Calculated properties

initially clean Ge(100)-p(2×2) with buckled dimers after adsorption of 4.7 H atoms per nm², removal of one surface atom as GeH(g), 1.28 nm² surface cell | r²SCAN+rVV10 (remark: not checked against measurements; an upper bound) | ΔE_removal at the most favorable site found, with any ligands drawn from the surface: 5.76 eV
bare Si(100), with buckled dimers (p(2×2)), N atom (in C9H17HfN2; bonded to 2 C and Hf, and to Si of the surface) of the adsorbed product of the step HfCp(NMe2)3 → Hf(C5H5)(NMe2)2* + NMe2*, coverage 0.85 per nm² | r²SCAN ΔSCF on r²SCAN+rVV10 geometries (remark: not checked against measurements; the product may have lower forms) | shift in N 1s core-electron binding energy (CEBE) from N coordinated to 2 C and one Hf in an isolated HfCp(NMe2)3 molecule: 1.48 eV | initial-state contribution to the N 1s core-level shift relative to N bonded to 2 C and Hf in gas-phase HfCp(NMe2)3: 3.17 eV | final-state component of the N 1s CLS vs N bonded to 2 C and Hf in HfCp(NMe2)3(g): -1.69 eV
α-cristobalite SiO2(101) slab with 4.9 single Si–OH groups per square nanometer of surface, reaction O-Zr(C5H5)(NMe2)2* + NH2 → O-Zr(C5H5)(NMe2)(NMeCH2)* + NH3 (hydrogen abstraction by a radical; following O-H* + ZrCp(NMe2)3 → O-Zr(C5H5)(NMe2)2* + HNMe2; the grafted Zr is bonded to one O of the surface), 1.63 nm² supercell | r²SCAN+rVV10 | ΔE_ZPE for the forward barrier from the adsorbed state: -0.06 eV | ZPE(TS) − ZPE(separated reactants): -0.01 eV | ZPE contribution to ΔE_rxn (separated products relative to separated reactants): 0.04 eV
orthorhombic ordered Hf0.5Zr0.5O2 in Cmmm, nitrogen interstitial defect (N_i), using elemental reference phases for the atomic chemical potentials | rev-vdW-DF2 with HSE06 band edges (remark: a lower state may be missing; not checked against measurements) | ΔHf (EF = E_VBM + Eg/2): 3.58 eV | equilibrium charge state for a mid-gap Fermi level: -1 e